With SevenNet-0 (machine-learned potential), we obtain for ScIr₂Ga₄ [R-3m, #166] a formation energy of -0.65 eV per atom.